{"compound": "titanium orthosilicate(331) slab", "space_group": "Cmmm", "method": "r2SCAN", "surface energy [J/m²]": 1.1}
{"compound": "Mg16S15Br(110) slab", "space_group": "I-43m", "method": "PBEsol", "surface energy [J/m²]": 0.6}
{"compound": "Ga16SnGe7S8", "space_group": "I-4", "system": "(114) surface", "method": "r2SCAN", "surface energy [J/m²]": 0.7}
{"compound": "TlAg23S8F8", "space_group": "P1", "system": "(001) surface", "method": "r2SCAN", "remark": "perhaps lowered by a distortion", "surface energy [J/m²]": 0.3}
{"compound": "Ag8Hg4Sn3MoSe16", "space_group": "Cm", "system": "(010) surface", "method": "r2SCAN+rVV10", "surface energy [J/m²]": 0.4}
{"compound": "ZrCuSiAs(001) slab", "space_group": "P4/nmm", "method": "r2SCAN+rVV10", "surface energy [J/m²]": 1.8}
{"compound": "hafnium zirconium oxide (Hf3ZrO)", "space_group": "Cm", "system": "(100) surface", "method": "r2SCAN", "surface energy [J/m²]": 1.9}
{"compound": "HfNb3 intermetallic", "space_group": "Immm", "system": "(015) surface", "method": "r2SCAN", "surface energy [J/m²]": 2.1}
{"compound": "hafnium zirconium antimonide (HfZrSb)", "space_group": "Pnma", "system": "(001) surface", "method": "r2SCAN", "surface energy [J/m²]": 1.5}
{"compound": "SrCoOS", "space_group": "P63mc", "system": "(11-20) surface", "method": "r2SCAN+rVV10", "surface energy [J/m²]": 1.0}
{"compound": "Tc2Al intermetallic", "space_group": "I4/mmm", "system": "(110) surface", "method": "r2SCAN", "surface energy [J/m²]": 2.6}
{"compound": "C14 Mo2Co3Si(10-12) slab", "method": "r2SCAN", "surface energy [J/m²]": 2.8}
{"compound": "Ta6Ga5 intermetallic", "space_group": "P6_3/mmc", "system": "(10-10) surface", "method": "r2SCAN", "surface energy [J/m²]": 2.3}
{"compound": "HgAl2S4", "space_group": "I-4", "system": "(101) surface", "method": "r2SCAN", "remark": "may be polar", "surface energy [J/m²]": 0.5}
{"compound": "ZrTi2 intermetallic", "space_group": "P6/mmm", "system": "(30-31) surface", "method": "r2SCAN+rVV10", "surface energy [J/m²]": 2.3}
{"compound": "scandium indium oxide (Sc3InO2)", "space_group": "Pmmn", "system": "(101) surface", "method": "r2SCAN", "surface energy [J/m²]": 1.0}
{"compound": "CrTi7(CO3)16(01-1) slab", "space_group": "P-1", "method": "r2SCAN", "surface energy [J/m²]": 0.8}
{"compound": "Ta3Al", "space_group": "Pm-3n", "system": "(211) surface", "method": "r2SCAN", "surface energy [J/m²]": 2.3}
{"compound": "pentatungsten trisilicide(101) slab", "space_group": "I4/mcm", "method": "r2SCAN", "surface energy [J/m²]": 2.3}
{"compound": "Cu2InAlSe2S2(10-1) slab", "space_group": "P1", "method": "r2SCAN", "surface energy [J/m²]": 0.5}
{"compound": "FeB2O4(102) slab", "space_group": "P2_1/c", "method": "r2SCAN", "surface energy [J/m²]": 0.9}
{"compound": "HfVIr", "space_group": "Imma", "system": "(121) surface", "method": "r2SCAN", "surface energy [J/m²]": 2.7}
{"compound": "scandium rhenium oxide (ScRe2O6)", "space_group": "P2_1/c", "system": "(001) surface", "method": "r2SCAN+rVV10", "surface energy [J/m²]": 2.0}
{"compound": "Hf4FeSn2 intermetallic", "space_group": "I4/mcm", "system": "(110) surface", "method": "r2SCAN", "surface energy [J/m²]": 1.2}